First-principles data

## CoCu7 in No. 187
PBEsol results
total magnetic moment per atom: 0.13 μ_B/atom